BeHf gate on a-HfO2; r2SCAN (remark: a learned potential made the glass); work function Φ of the detached electrode 3.73 eV; W_sep (unrelaxed) 3.83 J/m^2
orthorhombic HfSi(210)/trigonal SiO2(10-10) stack; r2SCAN+rVV10; shortest distance across the interface 2.06 Å
cubic Cu(111)/hexagonal BN(0001) stack, fit 2; r2SCAN+rVV10; shortest distance across the interface 3.22 Å; interfacial dipole 0.903 eV
cubic ZrIr3(111)/hexagonal MoS2(0001) stack; r2SCAN+rVV10; shortest distance across the interface 2.32 Å; interfacial dipole 0.0738 eV
cubic BAs(100) with a cubic CdTe(110) overlayer, fit 2; r2SCAN+rVV10 with HSE06 band edges; valence band offset E_v(film) − E_v(substrate) -0.402 eV; conduction band offset E_c(film) − E_c(substrate) -0.865 eV
orthorhombic Ag2SO4(011) with a cubic ScF3(110) overlayer; r2SCAN+rVV10 with HSE06 band edges; valence band offset E_v(film) − E_v(substrate) -3.40 eV; conduction band offset E_c(film) − E_c(substrate) 2.23 eV
tetragonal K2PtCl4(100)/cubic GaAs(111)A stack, fit 2; r2SCAN+rVV10; separation work 0.230 J/m^2; shortest distance across the interface 3.16 Å; interfacial dipole -1.37 eV
tetragonal MnPt(101)/rhombohedral NiS(10-11) stack; r2SCAN+rVV10; shortest distance across the interface 2.33 Å
tetragonal HfSiO4(101) with a cubic GaAs(110) overlayer; r2SCAN+rVV10 with HSE06 band edges; valence band offset E_v(film) − E_v(substrate) 2.56 eV; conduction band offset E_c(film) − E_c(substrate) -3.42 eV
CdTeI in C2/m; HSE06; minimum direct CB1–CB2 splitting near the CBM (HSE06, up to 5 eV) 1.03 eV
cubic Mo(110)/orthorhombic LaBO3(100) stack; r2SCAN+rVV10; shortest distance across the interface 2.15 Å; interfacial dipole 1.83 eV
TiSi2(010) (Cmcm)/cubic Nb3Te(110) stack, fit 2; r2SCAN+rVV10; separation work 5.25 J/m^2; shortest distance across the interface 2.50 Å; contact potential difference Φ(film) − Φ(substrate) 1.67 eV
RuW on amorphous HfO2; r2SCAN with HSE06 band edges (remark: a learned potential made the glass; doubtful); p-SBH 3.78 eV
2D heterostructure WTeS/WSe2; r2SCAN+rVV10 with HSE06 band edges (remark: this method failed a lab check: barrier for holes); valence band offset E_v(bottom layer) − E_v(top layer) 0.768 eV
cubic Nb3Pt(100)/tetragonal CoPt(001) stack; r2SCAN+rVV10; separation work 5.04 J/m^2; shortest distance across the interface 2.69 Å; contact potential difference Φ(film) − Φ(substrate) -0.861 eV
trigonal TiS2(0001)/tetragonal AlGaAs2(001) [zincblende (100)] stack; r2SCAN+rVV10; separation work 0.393 J/m^2; shortest distance across the interface 2.41 Å; interfacial dipole 0.836 eV
Pm-3n V3Si(110) on P31c Si3N4(10-10); r2SCAN+rVV10; shortest distance across the interface 1.90 Å; interfacial dipole -0.267 eV
rhombohedral TeO3(01-12)/cubic LiCl(100) stack; r2SCAN+rVV10; separation work 0.891 J/m^2; shortest distance across the interface 1.95 Å; interfacial dipole 1.30 eV
cubic CaO(100) with a rhombohedral AgInO2(01-12) overlayer; r2SCAN+rVV10 with HSE06 band edges; valence band offset E_v(film) − E_v(substrate) 0.827 eV; conduction band offset E_c(film) − E_c(substrate) -2.87 eV
Fm-3m CoSi2(111) on P63/mmc InGaO3(0001); r2SCAN+rVV10 (remark: this method failed a lab check: work of separation); separation work 1.84 J/m^2
cubic Si(100) with an orthorhombic Sb2S3(100) overlayer; r2SCAN+rVV10 with HSE06 band edges; valence band offset E_v(film) − E_v(substrate) -0.205 eV; conduction band offset E_c(film) − E_c(substrate) 0.464 eV
InxAl1−xAs (x = 0.4375)/InAs on a (001) InP substrate; HSE06 + SOC; conduction band offset E_c(second layer) − E_c(first layer) -0.781 eV; valence band offset E_v(first layer) − E_v(second layer) -0.429 eV; theoretical E_g(first layer) 1.53 eV; theoretical E_g(second layer) 0.319 eV
Pt3Hf gate on a-HfSiO4; r2SCAN (remark: a learned potential made the glass; this method failed a lab check: effective work function on HfO₂); effective work function 4.96 eV
R-3m CsICl2(01-12) on I41/amd BaCu2O2(112); r2SCAN+rVV10 with HSE06 band edges; valence band offset E_v(film) − E_v(substrate) -0.00595 eV; conduction band offset E_c(film) − E_c(substrate) 0.616 eV
Ni(111) on MgTiO3(10−14) (ilmenite structure); r2SCAN+rVV10 with HSE06 band edges; n-SBH 1.24 eV
cubic AlP(100)/tetragonal ZrO2(001) stack; r2SCAN+rVV10; separation work 1.45 J/m^2; shortest distance across the interface 1.69 Å; interfacial dipole 1.59 eV
cubic BAs(111)B with a trigonal Sc2C(0001) overlayer; r2SCAN+rVV10 with HSE06 band edges (remark: this method failed a lab check: a barrier's change between two metals on one substrate); n-SBH 0.926 eV; p-SBH 0.828 eV
trigonal BaMg2P2(0001) with a tetragonal SnO(001) overlayer; r2SCAN+rVV10 with HSE06 band edges; valence band offset E_v(film) − E_v(substrate) -0.0929 eV; conduction band offset E_c(film) − E_c(substrate) -1.61 eV
SrxPb1−xHfO3 (x = 0.5)/LaxY1−xScO3 (x = 0.5) on a (001) Sr0.5Pb0.5HfO3 substrate; a dielectric-dependent hybrid + SOC (remark: this method failed a lab check: barrier for electrons); conduction band offset E_c(second layer) − E_c(first layer) 1.16 eV
rhombohedral TlBiTe2(10-14)/cubic Ge(100) stack; r2SCAN+rVV10; separation work 0.951 J/m^2; shortest distance across the interface 2.65 Å; interfacial dipole 0.0495 eV
AlxGa1−xP (x = 0.75)/InxGa1−xAs (x = 0.0625) on a (001) GaAs substrate; HSE06 + SOC; conduction band offset E_c(second layer) − E_c(first layer) 0.110 eV; valence band offset E_v(first layer) − E_v(second layer) -0.767 eV; theoretical E_g(first layer) 1.85 eV; theoretical E_g(second layer) 1.19 eV
Im-3m Nb(110) on I-4 ZnAl2Se4(100); r2SCAN+rVV10; shortest distance across the interface 2.53 Å; interfacial dipole -1.00 eV